With DFT (LDA), we obtain for MnK2I3Cl3 (space group Fmm2, #42) (remark: doubtful: it includes the strain energy of another functional's geometry) an excess enthalpy over a mechanical mixture of Fm-3m K2MnCl6 and Fm-3m K2MnI6 of 20.21 meV atom⁻¹.